Computed values

Crystal	Symmetry	System	Method	Remark	Highest Γ-point phonon frequency [cm⁻¹]
FeLiP	P4/nmm	uniaxial strain ∥ [001]: +1.5%	DFT-r2SCAN	without LO-TO splitting	419
TiZn$_{2}$GeO$_{6}$	R3	-	DFT-PBE	without LO-TO splitting	658